Simulation summary

Task: estimate the PBE0-D3(BJ)//ωB97X-D3(BJ) result for the appearance of Cl⁺ from gaseous GeCl₂(OH) under electron impact (co-products: GeCl(OH) + 2 e⁻) (remark: not checked against measurements).
Answer: reaction threshold energy from thermochemistry at 0 K 14.90 eV

Task: estimate the r²SCAN+rVV10 result for a slab model of the monoclinic ZrO₂ (001) surface (P21/c, free-standing, 6 cation layers) (3 H₂O(ads) per side per cell, cell area 27 Å²) (remark: not checked against measurements; some molecules are loosely bound and turn easily; sensitive to the arrangement of H).
Answer: relative change in interlayer spacing from the bulk value for cation layers 1 and 2 (layer 1 at the face with the higher vacuum level) 0.9 %, relative change in interlayer spacing from the bulk value for cation layers 2 and 3 (layer 1 at the face with the higher vacuum level) 0.0 %, relative change in interlayer spacing from the bulk value for cation layers 3 and 4 (layer 1 at the face with the higher vacuum level) -0.1 %, relative change in interlayer spacing from the bulk value for cation layers 4 and 5 (layer 1 at the face with the higher vacuum level) -0.9 % and relative change in interlayer spacing from the bulk value for cation layers 5 and 6 (layer 1 at the face with the higher vacuum level) -1.4 %

Task: estimate the r²SCAN+rVV10 result for a free-standing (010) film of 3 cation layers cut from polar orthorhombic (Pca21) HfO2 (polar axis c, bare) (remark: not checked against measurements; it may have no barrier to the lower form; only metastable; the k-mesh can miss a band edge).
Answer: E_vac − E_CBM(bulk) at the surface with the higher vacuum level 3.12 eV and EA (bulk band edge, lower-vacuum-level surface) 2.90 eV

Task: estimate the HSE06 on r²SCAN geometries result for an O atom (bonded to 3 Ga at 1.85 to 1.88 Å) in amorphous Ga2O3 (defect-free, quenched sample 3) (remark: such values missed their lab check; a learned potential made the glass).
Answer: ¹⁷O quadrupolar coupling constant C_Q 6.04 MHz

Q: What does r²SCAN+rVV10 give for AlHMe2 adsorbed on bare cubic TaN(100), distorted (molecular adsorbate, areal density 0.65 nm⁻²) (remark: the thin slab distorts; the surface is metastable, as it has a lower form)?
A: The length of the shortest adsorbate-to-surface C-Ta bond is 2.60 angstrom, the length of the shortest adsorbate-to-surface H-Ta bond is 1.94 angstrom, the length of the shortest adsorbate-to-surface Al-N bond is 1.86 angstrom, the largest change in d(Al–H) from the free to the adsorbed molecule is 0.138 angstrom and the largest change in d(Al–C) from the free to the adsorbed molecule is 0.067 angstrom.

Q: What does ωB97X-D3(BJ) give for gaseous RhCp(C4H6)⁻ (doublet, anion of: (butadiene)(cyclopentadienyl)rhodium) (remark: the ion is at best metastable)?
A: The minimum center–ligand bond length r(Rh–C) is 2.079 angstrom, the maximum Rh–C distance (central atom to ligand) is 2.708 angstrom and the C4H6-Rh-Cp angle is 169 degrees.

Task: estimate the BEEF-vdW on rev-vdW-DF2 geometries result for an ordered monolayer of the phosphonic acid C4H11O3P (R-PO(OH)2 → RPO3H* + H*, R = butyl, H* on a surface anion) on bare wurtzite ZnO(10-10) (remark: not checked against measurements; a small difference, which magnifies errors; at one density or more, a proton has passed between the heads, so the equation gives their average form).
Answer: reaction energy per additional molecule as coverage goes from 2.98 to 3.98 nm⁻² (negative if favourable) -1.5 eV

Task: estimate the transition-state theory on ωB97M-V//r²SCAN+rVV10 result for (2,4-dimethylpentadienyl)(ethylcyclopentadienyl)ruthenium adsorbed on a full inhibitor layer of trimethoxy(propyl)silane (bound by Si(nPr)(OMe)3 + H* → SiC5H13O2* + CH4O; 2.8 per nm²), less one molecule per cell, on amorphous SiO2 with 4.1 OH per nm² (1.45 nm² cell, gas at 10 Pa) (remark: not checked against measurements; one patch of a glass that a learned potential made; the slab has a lower form; with estimated vibrations).
Answer: log10 of the equilibrium fractional coverage of the molecular (non-dissociated) precursor state at 250 °C, ignoring its reactions -5.6

Q: What does rev-vdW-DF2 with spin-orbit coupling give for antiparallel bilayer SnS₂ with AbC AcB stacking (under 2 GPa of vertical compressive stress, atomic planes lettered upward, capitals mark anions) (remark: not checked against measurements)?
A: The VBM energy at 0.41 of the way from Γ to K, with the vacuum level above the slab set to zero is -6.783 eV, the layer 1 contribution to the VBM (layers counted from the bottom) is 50 %, the layer 2 contribution to the VBM (layers counted from the bottom) is 50 %, the E_CBM(M) − E_vac (top side) is -5.522 eV, the wavefunction weight on layer 1 from the bottom at the conduction band edge Ec is 30 % and the wavefunction weight on layer 2 from the bottom at the conduction band edge Ec is 70 %.

Task: estimate the LDA result for zinc blende ZnO with Ca on 50% of the cation sites (stress-free, one quasi-random Zn24Ca24O48 cell) (remark: not checked against measurements).
Answer: unit-cell parameter a 4.778 angstrom

Task: estimate the rev-vdW-DF2//r²SCAN+rVV10 result for the etch step (*N)2(*NH)Si(OH) + HF(g) → (*N)2(*NH)SiF + H2O(g) (HF replacing OH) on (0001)-oriented β-Si₃N₄ covered by NH₂ and NH species at respective areal densities of 6.0 and 6.0 per nm² (1.50 nm² surface cell) (remark: not checked against measurements).
Answer: binding energy of the reactant to the surface (negative if bound) -0.69 eV, reaction energy from separated reactants to separated products -0.23 eV, reaction energy from separated reactants to adsorbed products -0.68 eV and E_des of the gaseous product 0.46 eV

Q: What does r2SCAN give for N on O's site in InGaZnO4 [P2/m] (Ga and Zn ordered in rows, charge -1, Cs symmetry, local vibrational mode: the highest of 2) (remark: its lab check passed, but had no case like this)?
A: The harmonic ¹⁴N → ¹⁵N isotope shift for the defect N atom is -20.0 cm⁻¹.